r2SCAN meta-GGA run on monoclinic RuFeP4 (space group P2/m), at a temperature of 600 K finished: 50% thermal conductivity accumulation frequency at 100 nm grain size = 181 1/cm, 90% thermal conductivity accumulation frequency at 100 nm grain size = 315 1/cm
r2SCAN+rVV10 run on orthorhombic Zr2Se3S (space group Pmn21), at a temperature of 600 K finished: 50% thermal conductivity accumulation frequency at 100 nm grain size = 52 1/cm, 90% thermal conductivity accumulation frequency at 100 nm grain size = 122 1/cm
r2SCAN meta-GGA run on orthorhombic KMoO6As (space group Pnma), at a temperature of 300 K finished: 50% thermal conductivity accumulation frequency at 100 nm grain size = 78 1/cm, 90% thermal conductivity accumulation frequency at 100 nm grain size = 324 1/cm
r2SCAN+U run on Ca2NiWO6 (space group P21/c), at 300 K finished: 50% thermal conductivity accumulation frequency at 100 nm grain size = 81 1/cm, 90% thermal conductivity accumulation frequency at 100 nm grain size = 250 1/cm
r2SCAN meta-GGA run on orthorhombic RuN2 (space group Pnnm), at a temperature of 600 K finished: 50% thermal conductivity accumulation frequency at 100 nm grain size = 140 1/cm, 90% thermal conductivity accumulation frequency at 100 nm grain size = 368 1/cm
r2SCAN+U run on jimboite (Mn3B2O6), at a temperature of 600 K finished: 50% thermal conductivity accumulation frequency at 100 nm grain size = 84 1/cm, 90% thermal conductivity accumulation frequency at 100 nm grain size = 346 1/cm
r2SCAN meta-GGA run on monoclinic Sc2BaSi3O10 (space group P21/m), at a temperature of 300 K finished: 50% thermal conductivity accumulation frequency at 100 nm grain size = 78 1/cm, 90% thermal conductivity accumulation frequency at 100 nm grain size = 341 1/cm
r2SCAN+U run on MnO2 (space group Fd-3m), at 600 K finished: 50% thermal conductivity accumulation frequency at 100 nm grain size = 126 1/cm, 90% thermal conductivity accumulation frequency at 100 nm grain size = 336 1/cm
r2SCAN+U run on monoclinic WCoLaNaO6 (space group P21), at a temperature of 600 K finished: 50% thermal conductivity accumulation frequency at 100 nm grain size = 57 1/cm, 90% thermal conductivity accumulation frequency at 100 nm grain size = 360 1/cm
r2SCAN meta-GGA run on tetragonal ZnErAsO (space group P4/nmm), at a temperature of 600 K finished: 50% thermal conductivity accumulation frequency at 100 nm grain size = 75 1/cm, 90% thermal conductivity accumulation frequency at 100 nm grain size = 425 1/cm
r2SCAN meta-GGA run on hexagonal AgLaO2 (space group P63/mmc), at a temperature of 300 K finished: 50% thermal conductivity accumulation frequency at 100 nm grain size = 55 1/cm, 90% thermal conductivity accumulation frequency at 100 nm grain size = 168 1/cm
r2SCAN meta-GGA run on orthorhombic IrSnCuS4 (space group Imma), at a temperature of 300 K finished: 50% thermal conductivity accumulation frequency at 100 nm grain size = 61 1/cm, 90% thermal conductivity accumulation frequency at 100 nm grain size = 150 1/cm
r2SCAN meta-GGA run on hexagonal AlMnGd3S7 (space group P63), at a temperature of 600 K finished: 50% thermal conductivity accumulation frequency at 100 nm grain size = 38 1/cm, 90% thermal conductivity accumulation frequency at 100 nm grain size = 96 1/cm
r2SCAN+U run on tetragonal VMn2F6 (space group P42/mnm), at a temperature of 300 K finished: 50% thermal conductivity accumulation frequency at 100 nm grain size = 87 1/cm, 90% thermal conductivity accumulation frequency at 100 nm grain size = 194 1/cm
r2SCAN+rVV10 run on Zr2TiS6 (space group C2/m), at 300 K finished: 50% thermal conductivity accumulation frequency at 100 nm grain size = 54 1/cm, 90% thermal conductivity accumulation frequency at 100 nm grain size = 155 1/cm
r2SCAN+U run on orthorhombic VMg3O4 (space group Cmmm), at a temperature of 600 K finished: 50% thermal conductivity accumulation frequency at 100 nm grain size = 197 1/cm, 90% thermal conductivity accumulation frequency at 100 nm grain size = 376 1/cm